DFT results

[r²SCAN+U] CsRbNpF6 (P-31c): E above hull = 51 meV per atom, ρ_calc = 4.22 g/cc